Computed values

* Al2Ga2InP5 [I-4m2, No. 119], using the InGa2Al2As5 cell parameters: M08-SO calculated band-gap energy 3.59 eV